Computed values

Ba2GdAmO6 (space group Fm-3m, No. 225) was studied in r²SCAN, where its principal EFG component V_zz at the Ba site equals 0.013 ×10²¹ V/m², its electric field gradient asymmetry η at the barium nucleus equals 0.00, its magnitude of C_Q(Ba) equals 0.077 MHz, its max. NQR freq. (Ba) equals 0.038 MHz, its principal EFG component V_zz at the Gd site equals -0.014 ×10²¹ V/m² and its electric field gradient asymmetry η at the gadolinium nucleus equals 0.00.
Within r²SCAN, RhPt9Ga2 (space group P4/mmm, No. 123) is found to have a rigidity modulus of 66.3 GPa, a Young's modulus of elasticity of 183 GPa, a Poisson ratio (ν) of 0.38, a density of 18.5 g cm⁻³, a bulk modulus B of 246 GPa and a universal anisotropy factor A_U of 0.22.
Within r²SCAN, AgCdVO4 (space group Pnma, No. 62) is found to have a per-atom electron population of the occupied Ag(4d) states of 9.9, a centre of gravity of the occupied Ag 4d states with respect to the top of the valence band of -1.56 eV, a per-atom electron population of the occupied Cd(4d) states of 9.9, a centre of gravity of the occupied Cd 4d states with respect to the top of the valence band of -6.92 eV, a per-atom electron population of the occupied V(3d) states of 3.0 and a centre of gravity of the occupied V 3d states with respect to the top of the valence band of -3.86 eV.
Within r²SCAN, Rb2GdF6 (space group P-62m, No. 189) is found to have a Bader volume averaged over Rb sites of 24.0 Å^3, a Bader volume averaged over Gd sites of 13.5 Å^3 and a Bader volume averaged over F sites of 14.9 Å^3.